Calculated properties

Within r²SCAN+rVV10, IrCu11 (space group C2/m) is found to have a formation energy per atom of 0.03 eV per atom.

cubic TaMo₂ (space group Fd3̄m, No. 227) was studied in DFT-r2SCAN, where its density of states N(E) averaged over approximately EF ± 0.2 eV equals 0.934 states/eV per atom, its shear modulus (VRH average) equals 57.58 GPa, its Young's modulus (Voigt–Reuss–Hill average) equals 160.3 GPa, its elastic constant C11 equals 299.4 GPa, its elastic constant C12 equals 220.4 GPa and its elastic constant C44 equals 74.16 GPa.

rhombohedral MgZnO₂ (space group R3̄m, No. 166) was studied in MACE-MPA-0 (machine-learned potential), where its ΔE relative to Pmmn equals -0.56 meV/atom.

Within HSE12s, rhombohedral C₆H₁₂N₃OP (space group R3m, No. 160) (at 4 GPa) is found to have a theoretical smallest direct gap of 5.826 eV and a mh* (harmonic average over directions) of 1.786 mₑ.